Calculated properties

When the product complex of the vapor-phase ligand redistribution HfF4 + GeH4 → HfHF3 + GeH3F (S = 0) is calculated with ωB97X-D3(BJ), the Ge–F distance (bond formed in the reaction) is 1.81 Å and the Mayer bond order (MBO) of the Ge–F bond created during the reaction is 0.69.